First-principles data

Within DFT-r2SCAN, tetragonal Ti10ZnSb5 (titanium zinc antimonide) (I422) is found to have a number of 5p electrons per antimony atom in filled states of 3.8 and a normalized first moment of the occupied Sb 5p projected density of states about EF of -3.95 eV.